Formula	Symmetry	Case	Method	Remark	Result
reactant complex of the gas-phase silylation Ti(N(CH3)2)4 + SiH2Cl2 → Ti(N(CH3)2)3(SiHCl2) + HN(CH3)2	-	singlet spin state	PBE0-D3(BJ)//ωB97X-D3(BJ)	not checked against measurements	enthalpy at 298 K with respect to the infinitely separated reactants -27.6 kJ/mol
4H-silicon carbide	P6_3mc, no. 186	fluorine–scandium defect pair (F_i–Sc_Si), 4H polytype, charge -1, spin 1/2, on the quasi-cubic site of Si, about C1 symmetry, nucleus: Si with 4 C at 1.81 to 1.88 Å, 1.81 Å from the atom with the most spin	r2SCAN on HSE06 geometries	this charge is never the stable one	Voronoi spin population of the atom 0.005 electrons
α-cristobalite SiO2(101) with 2.4 OSiMe3 and 2.4 OH per nm²	-	C atom (in a molecule with no bond to the surface; bonded to 2 N) of intact adsorbed 1,3-dimethylimidazol-2-ylidene, coverage 0.61 per nm²	HSE06 ΔSCF on r2SCAN+rVV10 geometries	its lab check passed, but had no case like this; one of several forms of this termination	EB(C 1s) (adsorbate-free surface E_vac = 0, calibrated to one experimental line) 290.44 eV
HfCp(NMe2)3 adsorbed on bare InP(110)	-	coverage 0.68 × 10¹⁴ cm⁻², molecular state	HSE06-D3//r2SCAN+rVV10	the same calculation in r2SCAN+rVV10 missed its lab check	binding energy to the surface (negative if bound) -1.60 eV
amorphous In-Ga-O with In:Ga = 2:1	-	Ga atom (bonded to 4 O; 2.79 Å from the defect) at an O vacancy (charge +2; the missing O was bonded to 1 In and 2 Ga; nearest metals Ga at 2.1 Å, In at 2.2 Å, Ga at 2.6 Å, Ga at 2.8 Å and In at 3.6 Å)	HSE06 on r2SCAN geometries	such values missed their lab check; a learned potential made the glass; includes a lasting rearrangement of the glass; the sign means little, as η is near 1	⁷¹Ga quadrupolar coupling constant C_Q 21.3 MHz
La-doped HfO2/SiO2 on Si(001)	-	Si atom (bonded to 1 B at 2.08 Å and 3 Si at 2.38 to 2.46 Å; bonded to the added B; 1.6 Å into the Si from the Si/SiO2 interface at the channel's lower face) at a Si dangling bond (backed by two Si and one O) with B in place of the Si (charge 0; 1.0 Å into the Si from the Si/SiO2 interface at the channel's lower face) in a stack	PBEsol ΔSCF on HSE06 geometries	atoms' shifts narrowly missed their lab check; one small model of the interface; the frozen core made Si's shifts 12% too large in test molecules	defect-induced shift in the Si 2p binding energy of the same atom -0.05 eV; initial-state component of the Si 2p CLS vs. the same atom in the defect-free cell -0.06 eV; core-hole screening contribution to the Si 2p shift with respect to the same atom in the absence of the defect 0.01 eV
amorphous Ga-Zn-O with Ga:Zn = 5:1	-	60 Ga atoms, defect-free quenched configuration #7	HSE06 on r2SCAN geometries	such values missed their lab check; a learned potential made the glass	average absolute nuclear quadrupole coupling constant C_Q of ⁷¹Ga across all sites 17.5 MHz; average magnitude of C_Q(⁷¹Ga) for the 41 Ga atoms bonded to 4 O 16.9 MHz; average magnitude of C_Q(⁷¹Ga) for the 16 Ga atoms bonded to 5 O 17.9 MHz; average magnitude of C_Q(⁷¹Ga) for the 3 Ga atoms bonded to 6 O 22.5 MHz
single C atom inserted into amorphous W2C	-	average over simulation cells, without tunneling correction	RPBE + harmonic transition-state theory on rescaled r2SCAN geometries and vibrations	not checked against measurements; an unconverged hop may be higher; mostly host atoms move at a saddle, so the prefactor is poor; exchange with the host's own atoms wasn't searched, and may be easier; for H in metallic glasses such barriers are mostly above the measured ones; a learned potential made the glass; may be off by several orders of magnitude	log10 of the diffusion coefficient in m²/s at 25 °C -46.4; log10 of the diffusion coefficient in m²/s at 100 °C -38.4; log10 of the diffusion coefficient in m²/s at 400 °C -24.1
H3O⁺-promoted acid hydrolysis of the Si-Br bond of the halogen-etched Si model cluster Si(SiH3)3-Br in water	-	2 extra explicit H2O, [etchant] = 1 M, associative pathway	ωB97M-V/SMD//B3LYP-D4	this method missed its lab check; rough, as its top isn't a saddle; probably too high, as the hydronium must stay beside the bond	overall free-energy barrier ΔG‡ (25 °C, largest climb from the reactants or any earlier minimum) 75.9 kJ/mol; decadic logarithm of the Eyring–Polanyi rate per bond in s⁻¹ at 25 °C with etchant at 1 mol dm⁻³ -0.5; dilute-limit log k at 25 °C (k = second-order Eyring rate constant per bond in M⁻¹ s⁻¹) -0.5
amorphous In-Ga-O with In:Ga = 1:2	-	O atom (neighbours Ga at 1.87 Å (which has 5 O), Ga at 1.88 Å (4 O), In at 2.14 Å (6 O)), no defects, quench #2, broadening = 1 eV, energy calibrated to expt. ZnO peak	r2SCAN with a full core hole	such values missed their lab check; a learned potential made the glass	X-ray absorption onset E_onset at the O K edge (0.25 Mb criterion) 532.73 eV; E_centroid (O K-edge XAS, 528–548 eV) 538.40 eV; O K-edge XANES peak energy (peak 1 of 3) 534.2 eV; photon energy of O K-edge absorption peak 2 of 3 537.2 eV; E_peak (O K-edge absorption, peak 3 of 3) 542.8 eV
unsupported (111) nanosheet comprising 6 cationic layers of m-ZrO2 (P21/c)	-	clean surfaces, 1 Sr substituting for Zr and 1 O vacancy per 49 Å² cell, dopants in the central layers	r2SCAN+rVV10	not checked against measurements	average bond-vector change from doping in the 1-from-surface cation layer, both-face mean 0.05 Å; average bond-vector change from doping in the 2-from-surface cation layer, both-face mean 0.10 Å; average bond-vector change from doping in the 3-from-surface cation layer, both-face mean 0.33 Å
rutile tin dioxide	P4_2/mnm, no. 136	rhenium substitutional on tin, total spin moment of 2 μB in the +1 charge state and 3 μB in the 0 charge state	HSE	such energies were too low in their lab check	vertical photoionization energy for electron emission from charge state 0 1.26 eV; vertical emission energy for radiative hole capture at charge state 0 1.60 eV